Simulation summary

crystal	symmetry	system	theory	remark	result
Al1 Ga3 Sb4	Pm	-	DFT (PBEsol)	-	cell volume per atom 28.7 Å^3/atom
Mg1 O2 Sn1	-	2D slab, -3% uniaxial strain along the shortest lattice vector	HSEsol	-	computed band gap Eg 3.18 eV
TiSiO4 (titanium orthosilicate)	Cmmm	-	HSE03	-	computed band gap Eg 2.43 eV
MnTe	P63/mmc	-	LDA (VWN)	-	total magnetic moment per atom 0.00 μ_B/atom
O6 Pb2 Sn1 Ti1	Pmm2	-	DFT (PBEsol)	-	softest optical mode frequency at q = 0 (negative if unstable) -34.79 cm⁻¹; average high-frequency dielectric constant 6.479; polarization-averaged long-wavelength refractive index 2.545
Ba2 O6 Ti1 V1	C2/c	-	PBE+U	-	largest single-site spin moment (m_max) 1.010 μB
B1 In1 P1 Sb1	P3m1	-	DFT (PBEsol)	-	cell volume per atom 21.4 Å^3/atom
LiAlS2	P3m1	-1.5% biaxial strain in the (0001) plane	PET-OMat-S (machine-learned potential)	without LO-TO splitting	highest-frequency Γ mode without LO–TO splitting 567 cm⁻¹
SrZrO3	Imma	on the lattice of SrRuO3	hybrid DFT (HSE06)	-	computed minimum direct band gap 5.506 eV
S1 Se1 Zn2	P3m1	-	HSE06@PBE	-	computed band gap Eg 2.58 eV
Ba2 O6 Ru1 Ta1	Fm-3m	-	DFT (LDA)	-	D(E) averaged from about 0.2 eV below to about 0.2 eV above EF 0.457 states/eV per atom
Ag1 Pb3	Pm-3m	-	DFT (PBE)	doubtful	mean magnitude of the group velocity on the Fermi surface 5.433 10⁵ m/s
O6 Si2 Sn1	C2	in the unit cell of GeSi2O6	rev-vdW-DF2	-	computed minimum direct band gap 3.647 eV
Nb1 Ru2 Ta1	P4/mmm	biaxial ε∥ = +0.8%, (001) plane	DFT (PBEsol)	-	unit-cell parameter a 3.056 Å; c 6.703 Å; crystal density 12.63 g/cc; average nearest-neighbor distance 2.702 Å; distance from ruthenium to the closest atom in its first coordination shell 2.668 Å; maximum first-shell bond length around ruthenium 3.130 Å
Ge2Sc2Te5	Cm	-	B3LYP	-	computed band gap Eg 1.79 eV
Hf1 O8 Si2 Zr1	I-4m2	biaxial ε∥ = -0.5%, (110) plane	DFT (PBE)	-	computed minimum direct band gap 5.027 eV
N5 Ta4	I4/m	biaxial ε∥ = -1%, (110) plane	DFT (PBE)	-	D(E) averaged from about 0.2 eV below to about 0.2 eV above EF 0.166 states/eV per atom
PbSi4C7	P-6	-	GFN1-xTB (tight binding)	-	computed minimum direct band gap 0.554 eV
C2 Ge1 Pb1	P-4m2	-	PET-OMAD-S (machine-learned potential)	-	cell volume per atom 14.8 Å^3/atom
V6AlAs	Pm-3	-	SevenNet-l3i5 (machine-learned potential)	-	longitudinal wave velocity of the polycrystalline aggregate 6.028 km s⁻¹; polycrystalline transverse sound velocity 2.719 km s⁻¹; Debye temperature from elastic constants 381.6 K
Al2InGaS6	R3	at 6 GPa	HSE06@PBE	-	computed minimum direct band gap 2.830 eV
Hf1 Pt2 S6	C2/m	-	r2SCAN+D3(BJ)-ATM	-	directionally averaged hole effective mass (harmonic mean) 1.126 mₑ
As1 P1 Se3 Y4	P-6m2	-	vdW-DF-cx	doubtful: it includes the strain energy of another functional's geometry	E_f -1.43 eV per atom
WReO6	P4/mmm	-	MACE-MPA-0 (machine-learned potential)	without LO-TO splitting	highest-frequency Γ mode without LO–TO splitting 930 cm⁻¹